When UNd$_{2}$O$_{6}$ (P$\bar{3}$m1, No. 164) is calculated with hybrid DFT (HSE06) (remark: 4f levels left out), the calculated smallest direct band-gap energy E$_{g}$,dir is 3.48 eV. When PdTe$_{5}$ (P2/m, No. 10) is calculated with DFT (r2SCAN), the width of the photon-energy interval showing hyperbolic behaviour is 0.10 eV, the chroma is 2, the CIELAB L* is 87, the a* value is 2, the b* color value (+ yellow, − blue) is 1 and the minimum plasma frequency over polarization directions is 2.01 eV. When SrCO3 (P63mc) is calculated with r2SCAN, of the electrons alone, at long wavelengths, the optical index n is 1.628 and the linear birefringence is 0.151. Experimentally, SrCO3 (Pnma) has a refractive index of 1.61 (at 589 nm). Experimentally, SrCO3 (strontianite, Pnma) has a size of the birefringence of 0.15 (single crystal, at 589 nm). When Hf$_{3}$Cs$_{6}$AsF$_{15}$ (P31m, No. 157) is calculated with DFT (r2SCAN), the E$_{form}$ is -3.39 eV atom⁻¹. When TaFrB$_{2}$O$_{6}$ (Pmn2$_{1}$, No. 31) is calculated with DFT (r2SCAN), the ε$_{∞}$ is 3.30, the frequency of the lowest Γ-point optical mode is 26 cm^-1, the highest zone-centre vibrational frequency including the LO shift is 1525 cm^-1, the average frequency ω$_{avg}$ of the polar lattice vibrations is 137 cm^-1 and the ionic contribution to the static dielectric constant is 10.3. We ran r2SCAN+rVV10 on AuAgBr$_{4}$ (P$\bar{4}$2c, No. 112) and found that its volume is 30.7 Å³ per atom. We ran hybrid DFT (HSE06) on Hf2N2S (P63/mmc) and found that its calculated smallest direct band-gap energy E$_{g}$,dir is 2.95 eV. We ran r2SCAN+rVV10 on Cs2NaBAs2 (Immm) and found that its static dielectric constant is 8.8. When ScNbBeSi (Amm2) is calculated with DFT (r2SCAN), the volume is 15.6 Å³ per atom. When sodium hexafluoroaluminate (Fm$\bar{3}$m, No. 225) is calculated with r2SCAN+rVV10, the frequency of the lowest Γ-point optical mode is -136 cm^-1 and the highest zone-centre vibrational frequency including the LO shift is 724 cm^-1. We ran DFT (r2SCAN) on RbZnVO4 (P31c) and found that its volume is 17.2 Å³ per atom. We ran DFT (r2SCAN) on Sn$_{2}$Pd$_{2}$Mg (P$\bar{3}$m1, No. 164) (wavelength: 633, thickness: 10) and found that its minimum plasma frequency over polarization directions is 4.30 eV, its optical reflectivity at a wavelength of 633 nm is 53 %, its −ε′/ε″ (633 nm) is 0.00, its CIELAB L* is 79, its a* value is -2 and its b* color value (+ yellow, − blue) is -4.